DFT results

compound; space group; method; remark; enthalpy of formation [eV per atom]
Cr2FeAl; F-43m; mBEEF; doubtful: it includes the strain energy of another functional's geometry; 0.0